DFT results

Zn4S3Te (R3m) (at 6 GPa) was studied in r2SCAN, where its V/N equals 20.1 Å³/atom.
intermetallic YFeCd5 (P4/mmm) (-1.6% biaxial strain in the (110) plane) was studied in MACE-MPA-0 (machine-learned potential) (remark: not the ground state), where its ΔE vs. the undeformed cell equals 2.956 meV atom⁻¹ and its mean biaxial stress (tension positive) equals -1.289 GPa.